First-principles data

Calculations on Ti3VO8 in Immm, no. 71 (in the HfTi3O8 lattice) with HSE06 hybrid DFT yield a calculated electronic band gap of 2.42 eV.
Calculations on Ag2HfWO6 in R3, no. 146 with r2SCANh yield a calculated electronic band gap of 3.27 eV.
With HSE06 hybrid DFT, we obtain for Ti3MoRu3Co in P4mm, no. 99 a density of states within about 0.2 eV of the Fermi energy of 0.275 states/eV per atom, a spin polarisation in the vicinity of the Fermi level of 9.33 % and a maximum atom-resolved spin moment of 1.930 μ_B.
With r2SCAN meta-GGA, we obtain for MgZn2HgSe4 in Ama2, no. 40 a mean atomic volume of 25.1 Å³ per atom.
Calculations on BaMnWO6 in P312, no. 149 with WC (remark: doubtful: it includes the strain energy of another functional's geometry) yield an enthalpy of formation of -2.32 eV atom⁻¹.
With MS1, we obtain for K2HfHF5 in Amm2, no. 38 (external pressure of 16 GPa) a median energy of optical excitations of 13.31 eV.
With RPA@r2SCAN, we obtain for InSe (indium monoselenide) in P6_3/mmc, no. 194 (starting from the wurtzite structure) an E − E(P63/mmc) of 274.6 meV atom⁻¹.
With r2SCAN meta-GGA, we obtain for VCuCd2 in P4/mmm a density of states within about 0.4 eV of the Fermi energy of 0.478 states/eV per atom and a maximum atom-resolved spin moment of 2.728 μ_B.
Calculations on PtRhNiAl3 in P4mm, no. 99 with r2SCAN+rVV10 yield a mean atomic volume of 13.0 Å³ per atom.
With r2SCAN meta-GGA, we obtain for MnPt2Pd8 in C2/m, no. 12 (alternating spin-up and spin-down (001) planes) a mean atomic volume of 14.9 Å³ per atom.
With BEEF-vdW, we obtain for Ir3InB in R-3m, no. 166 (remark: doubtful: it includes the strain energy of another functional's geometry) an enthalpy of formation of -0.13 eV atom⁻¹.
With HSE06 hybrid DFT, we obtain for IrCo4Al5 in P4/mmm a mean atomic volume of 11.6 Å³ per atom.
With HSE06+D3(BJ), we obtain for Sc4Se3Te3 in R-3m a calculated min. direct gap of 1.868 eV.
With PET-OMAD-S+D3(BJ) (machine-learned potential), we obtain for Li2SnI4 in P1, no. 1 (P1-ordered, unlike-pair fraction 62%) a GH of 8.53 GPa, a Young's modulus E in the Hill approximation of 22.53 GPa, a maximum phonon frequency at Γ (simulation cell) of 274.9 cm-1, a relative energy vs. C2/m ordering of 0.454 meV atom⁻¹, a νH of 0.321 and a longitudinal sound velocity vl (polycrystalline) of 2.536 km/s.
Calculations on Ca2CoPO6 in Fm-3m with DFT (PBEsol) yield an enthalpy of formation of -2.20 eV atom⁻¹.
With DFT (PBEsol), we obtain for stannite Cu2HgSnSe4 (+1.2% (001) biaxial strain) an E(ε) − E(0) of 1.193 meV atom⁻¹ and an average in-plane normal stress (+ tensile, − compressive) of 0.683 GPa.